When the gas-phase abstraction Ru(C2H5)Cp(CO)2 + F → Ru(C2H4)Cp(CO)2 + HF is calculated with r2SCAN-D4//ωB97X-D3(BJ) (remark: the same calculation in ωB97M-V missed its lab check on transition metals' reaction enthalpies), the ΔHr(T = 298 K) is -195.8 kJ/mol. When the gas-phase reaction MoOCl4 + Si(OH)3(Si(OH)3) → MoO(Si(OH)3)Cl3 + SiCl(OH)3 (second reactant: a molecular model of an oxygen vacancy, which is an Si-Si bond; surface modeled: silica) is calculated with PW6B95-D3(BJ)//ωB97X-D3(BJ) (remark: not checked against measurements; a species has a lower, rearranged form), the ΔHr(T = 298 K) is -95.1 kJ/mol. When the gas-phase formation of Sc(OH)₂Cl and HCl from Sc(OH)Cl₂ and H₂O by protonolysis is calculated with PW6B95-D3(BJ)//ωB97X-D3(BJ) (remark: the same calculation in ωB97M-V missed its lab check on transition metals' reaction enthalpies), the ΔHr(T = 298 K) is 36.7 kJ/mol. We ran r2SCAN-D4//ωB97X-D3(BJ) on the gas-phase formation of RuClF₄ and HF from RuF₅ and HCl by protonolysis (remark: the same calculation in ωB97M-V missed its lab check on transition metals' reaction enthalpies) and found that its ΔHr(T = 298 K) is -55.0 kJ/mol. When the gas-phase reaction CH3CH2NH2 → C2H5 + NH2 is calculated with optB88-vdW//PBE0-D3(BJ) (remark: not checked against measurements), the ΔHr(T = 298 K) is 343.9 kJ/mol. We ran PBE0-D3(BJ)//ωB97X-D3(BJ) on the gas-phase reaction Mo(CO)5 + C6H5OH → MoH(OC6H5)(CO)5 (second reactant: a molecular model of a phenolic hydroxyl; surface modeled: an oxidised carbon mask, or a resist) (remark: not checked against measurements; the path may end in a higher isomer of the product) and found that its ΔHr(T = 298 K) is 12.2 kJ/mol. When the formation of Sn(CH₂)(CH₃)₃ and OH from Sn(CH₃)₄ and a free O atom via gas-phase abstraction is calculated with CCSD(T)//ωB97X-D3(BJ), the ΔHr(T = 298 K) is 2.6 kJ/mol. When the gas-phase formation of Nb(NH₂)₂Cl₃ and HCl from Nb(NH₂)Cl₄ and NH₃ by protonolysis is calculated with PW6B95-D3(BJ)//ωB97X-D3(BJ) (remark: the same calculation in ωB97M-V missed its lab check on transition metals' reaction enthalpies), the ΔHr(T = 298 K) is 49.8 kJ/mol.